| formula | symmetry | system | theory | result |
|---|---|---|---|---|
| NaCrF<sub>6</sub> | R-3, #148 | - | PBEsol | lattice parameter a 5.670 Å; unit-cell edge length c 14.02 Å |
| TiTe<sub>2</sub> | P6<sub>3</sub>mc, #186 | As<sub>Te</sub> (site 1 of 2), 1 in 16 | r²SCAN+D3(BJ) | lattice parameter a 3.759 Å; unit-cell edge length c 13.29 Å; average bond length at the dopant site (3 nearest neighbors) 2.512 Å; change in average atomic volume -1.360 % |
| Mg2MnAu9 | P4/mmm | - | PBEsol | lattice parameter a 4.061 Å; unit-cell edge length c 12.20 Å |
| Hf<sub>2</sub>Ta<sub>5</sub>C<sub>7</sub> | R-3m, #166 | W<sub>Ta</sub> (site 1 of 3), 20% W | r2SCAN | lattice parameter a 3.178 Å; unit-cell edge length c 54.42 Å; average bond length at the dopant site (6 nearest neighbors) 2.207 Å; change in average atomic volume -1.066 % |
| Au<sub>2</sub>Cu | - | (001) film, about 11 Å thick | PBEsol | lattice parameter a 2.819 Å; mean nearest-neighbour distance 2.657 Å; out-of-plane distance between the outermost atoms 9.231 Å |
| Hf<sub>3</sub>MoC<sub>4</sub> | P-1, #2 | - | r2SCAN | lattice parameter a 3.223 Å; lattice parameter b 5.575 Å; unit-cell edge length c 5.591 Å |
| Ti10Ge7 | P-31m | Ta substituting for Ti (site 2 of 3), 1 in 20 | r2SCAN | lattice parameter a 7.675 Å; unit-cell edge length c 5.314 Å; average bond length at the dopant site (8 nearest neighbors) 2.728 Å; change in average atomic volume 0.166 % |
| BaTiP<sub>2</sub>S<sub>8</sub> | P-3, #147 | - | r2SCAN | lattice parameter a 5.965 Å; unit-cell edge length c 8.645 Å |
| BaPtGe | P2<sub>1</sub>3, #198 | K<sub>Ba</sub>, 12.5% K | r2SCAN | lattice parameter a 6.786 Å; average bond length at the dopant site (20 nearest neighbors) 3.801 Å; change in average atomic volume -0.217 % |
| Ru<sub>3</sub>GaAl<sub>2</sub> | Cmmm, #65 | - | r2SCAN | lattice parameter a 4.222 Å; lattice parameter b 12.68 Å; unit-cell edge length c 2.988 Å; density 8.866 g/cc; mean nearest-neighbour distance 2.579 Å; shortest interatomic contact 2.577 Å |
| TiCuAl<sub>2</sub> | R-3m, #166 | Ni<sub>Cu</sub> (next to 6 Cu and 6 Ti), 1 in 8 | r2SCAN | lattice parameter a 2.830 Å; unit-cell edge length c 52.00 Å; average bond length at the dopant site (12 nearest neighbors) 2.744 Å; change in average atomic volume -0.593 % |
| SrBi<sub>2</sub>Al<sub>2</sub>O<sub>7</sub> | R32, #155 | Si<sub>Bi</sub>, 1 in 8 | HSE06 | lattice parameter a 5.402 Å; unit-cell edge length c 23.50 Å; average bond length at the dopant site (3 nearest neighbors) 1.633 Å; change in average atomic volume -1.233 % |
| β-ZnP2 | P21/c | Re substituting for Zn (site 1 of 2), 1 in 8 | r2SCAN | lattice parameter a 8.726 Å; lattice parameter b 7.334 Å; unit-cell edge length c 7.501 Å; average bond length at the dopant site (4 nearest neighbors) 2.276 Å; change in average atomic volume -0.493 % |
| BaNi<sub>2</sub>Al<sub>9</sub> | P6/mmm, #191 | Fe<sub>Al</sub> (2-fold site), 1 in 18 | r2SCAN | lattice parameter a 7.888 Å; unit-cell edge length c 3.939 Å; average bond length at the dopant site (2 nearest neighbors) 2.342 Å; change in average atomic volume -0.808 % |
| Ru<sub>4</sub>CuAl<sub>5</sub> | - | (110) film, about 9 Å thick ({310} on the underlying cubic axes) | PBEsol | lattice parameter a 3.040 Å; lattice parameter b 9.301 Å; mean nearest-neighbour distance 2.509 Å; out-of-plane distance between the outermost atoms 8.193 Å |
| TiV<sub>2</sub>MoN<sub>4</sub> | P3m1, #156 | Ta<sub>Mo</sub>, 1 in 4 | r2SCAN | lattice parameter a 2.818 Å; unit-cell edge length c 10.78 Å; average bond length at the dopant site (6 nearest neighbors) 2.143 Å; change in average atomic volume 0.787 % |